Calculated properties

r2SCAN+rVV10 run on amorphous phase of Ga2O3, one H2 molecule, at one cell's bottleneck, in a ring of 5 Ga and 5 O atoms, centred 1.83 Å from the nearest atom of the undisturbed glass, closest contact H to O 1.72 Å (remark: not checked against measurements; a learned potential made the glass; bonds of the glass change; for the intact gas, which may also react with the glass) finished: barrier to permeation (highest point of the easiest path through the glass, relative to the free gas) = 1.63 eV, barrier to diffusion (highest point of the easiest path through the glass, relative to the lowest site) = 1.40 eV, zero-point correction to the barrier to permeation = 0.21 eV
r2SCAN on r2SCAN+rVV10 geometries run on bare Mo(110), C atom (bonded to H, 2 C and Ru; one of 4 alike) of intact adsorbed Ru(EtCp)2, coverage 0.89 per nm² (remark: partly dissociated, with a bond stretched by over 18%) finished: Bader charge of C (ground state) = -0.12 e, Bader charge of C (with the core hole, counting its charge) = -1.25 e, adsorbate's gain of Bader electrons with the core hole (which overstates the charge transfer) = 0.88, range of the initial-state C 1s shifts over the like atoms (highest less lowest) = 0.15 eV
DFT-r2SCAN run on amorphous multicomponent oxide with In, Ga and Zn cations in a mole ratio of 2:1:2, 19 O atoms (those within 4 Å of the defect) at an O vacancy holding one H (charge -1; as H on metal; the missing O was bonded to 1 In, 1 Ga and 2 Zn; nearest metals Ga at 1.5 Å, In at 1.9 Å, Zn at 2.2 Å, In at 3.0 Å and In at 3.6 Å) (remark: not checked against measurements; a learned potential made the glass; metals trap two of the electrons, and in HSE06 such forms are almost never as stable as charge +1; without the cell's charged background, about 0.2 eV higher per unit of positive charge) finished: mean initial-state O 1s binding-energy shift (relative to the same atoms without the defect) = -0.12 eV
r2SCAN ΔSCF run on Mo(110)/a-Al2O3/Mo(110) (+6.2 O/nm²), O atom (bonded to 2 Al at 1.70 to 1.85 Å and 1 Mg at 1.98 Å; bonded to the added Mg; 3.3 Å into the amorphous Al2O3 from the electrode's outer plane) at Mg on Al's site (2.5 Å into the amorphous Al2O3 from the electrode's outer plane) in a stack (remark: atoms' shifts narrowly missed their lab check; one small model of the interface; the stack has a lower, rebuilt form) finished: core-level O 1s binding-energy shift (relative to the same atom without the defect) = -0.82 eV
transition-state theory on RPBE//r2SCAN+rVV10 run on clean InN(11-20), reaction Ge (adatom) + In (top layer) → Ge (top layer) + In (adatom) (an adatom's exchange into the top layer), 1.40 nm² cell (remark: not checked against measurements) finished: log10 of the rate constant of crossing the barrier in s⁻¹ (400 °C) = 8.0, log10 of the rate constant of crossing the barrier in s⁻¹ (550 °C) = 8.9, log10 of the rate constant of crossing the barrier in s⁻¹ (700 °C) = 9.5
harmonic transition-state theory on rev-vdW-DF2 run on reaction Ni(CH2CHCH2)(Cp)* + H* → Ni(Cp)* + CH3CHCH2* on Si-terminated NiSi2(111) (remark: this method missed its lab check on barriers; only an estimate, as no saddle converged) finished: log10 of the forward rate constant in s⁻¹ (200 °C, per site at unit coverages) = -1.2, log10 of the forward rate constant in s⁻¹ (300 °C, per site at unit coverages) = 1.4, log10 of the forward rate constant in s⁻¹ (400 °C, per site at unit coverages) = 3.2, log10 of the backward rate constant in s⁻¹ (300 °C, per site at unit coverages) = -9.9
PBE0-D3(BJ) run on gaseous GeMe3(SiMe3) finished: Ge-C distance (centre to ligand) = 1.961 Å, Ge-Si distance (centre to ligand) = 2.382 Å, intrinsic atomic orbital charge on the central Ge = 0.70 e, Bader charge on the central Ge = 1.02 e
r2SCAN on r2SCAN+rVV10 geometries run on H-terminated Si0.5Ge0.5(100)-(2×1) (one H per dimer atom), C atom (in C4H12HfO4; bonded to 3 H and O; C-O 1.46 Å) of reacted Hf(OMe)4 (inserted into a surface Ge-Si bond), coverage 0.82 per nm² (remark: one random arrangement of the alloy; other products may be lower; less sure, as electrons probably drifted into a level that the hole pulls down) finished: Bader charge of C (with the core hole, counting its charge) = -0.66 e, adsorbate's gain of Bader electrons with the core hole (which overstates the charge transfer) = 0.20
RPBE run on the Sc adatom on Sc/Si-terminated CrB-type ScSi(001), ideal cut (remark: not checked against measurements; uses lower magnetic states in which it wasn't relaxed) finished: effective formation energy (against the bulk, stoichiometric crystal at 300 °C) = 1.39 eV
DFT-HSE06 run on O-deficient site (V_O) with 2 H added, close to the a-SiO2/a-InGaZnO4 interface, 0.7 Å into the amorphous InGaZnO4 from interface 2 (remark: one site in one model; one charge is only metastable; the passivant doesn't stay bonded at the defect; includes a wider rearrangement of the stack; an unsure charge correction; its depth differs with its charge; this method missed its lab check) finished: transition level above valence band of amorphous InGaZnO4 (+4/+2) = 2.78 eV
LAK on r2SCAN+rVV10 geometries run on 2H-MoSe2:N (P63/mmc, [N] = 5.0×10²⁰ cm⁻³, 1.56% of Se sites), bulk layered crystal, periodic array of neutral dopants, at the undoped r2SCAN+rVV10 lattice, no spin-orbit coupling (remark: not checked against measurements; its carriers are neither clearly free nor bound) finished: shift on doping of the lowest level into which the conduction band edge splits (minority spin) = 0.038 eV, spectral weight of the lowest level into which the conduction band edge splits (minority spin) = 77 %, shift on doping of the second-lowest level into which the conduction band edge splits (minority spin) = 0.157 eV, spectral weight of the second-lowest level into which the conduction band edge splits (minority spin) = 14 %
scalar-relativistic r2SCAN run on neutral N atom interacting with a neutral Sb atom in vacuum, lowest electronic state found, relative to the separate atoms (remark: not checked against measurements) finished: interaction energy (0.15 Å apart) = 11635.0 eV, interaction energy (0.2 Å apart) = 6753.4 eV, interaction energy (0.25 Å apart) = 4185.3 eV, interaction energy (0.3 Å apart) = 2746.7 eV, interaction energy (0.35 Å apart) = 1903.5 eV, interaction energy (0.4 Å apart) = 1375.8 eV
r2SCAN+rVV10 run on vacancy-compensated Sr-doped HfO2 (monoclinic, P21/c) with 3.12% Sr on cation sites and 1.56% vacancies on O sites, clamped to the polar phase's (111) plane at 0% biaxial strain, in its own lowest orientation, one quasi-random Hf31SrO63 cell (remark: the monoclinic phase is strongly distorted) finished: mean Bader charge of Sr = 1.60 e, mean Bader charge of Hf = 2.73 e, mean Bader charge of O = -1.37 e
DD-r2SCAN run on Ge, Co on a lattice site, net spin 1 μB at charge 0 and 2 μB at charge -1 (remark: may be a broken-symmetry spin state; depends on the cell's size) finished: mass-weighted displacement ΔQ between the charge states (0/-1) = 1.63 amu^½ Å, largest displacement of an atom between the charge states (0/-1) = 0.06 Å
transition-state theory with Eckart tunneling on ωB97M-V//ωB97X-D3(BJ) run on gas-phase reaction Mo(CO)5 + B(OH)(OSiH3)2 → MoH(OB(OSiH3)2)(CO)5, second reactant: a molecular model of boron's hydroxyl; surface modeled: silica (remark: not checked against measurements) finished: log10 of the reaction probability per collision (100 °C, high-pressure limit) = -16.1, log10 of the reaction probability per collision (200 °C, high-pressure limit) = -14.0, log10 of the reaction probability per collision (300 °C, high-pressure limit) = -12.6, log10 of the reaction probability per collision (400 °C, high-pressure limit) = -11.6
transition-state theory on CCSD(T)//PBE0-D3(BJ) run on gas-phase reaction LiCp + H2O → Li(OH) + CpH (remark: not checked against measurements; the saddle lies below the separated products; the barrier from the reactants' complex may be much higher) finished: log10 of the rate per molecule in s⁻¹ under 100 Pa of the co-reactant (200 °C) = -0.6, log10 of the rate per molecule in s⁻¹ under 100 Pa of the co-reactant (300 °C) = 0.5, log10 of the rate per molecule in s⁻¹ under 100 Pa of the co-reactant (400 °C) = 1.1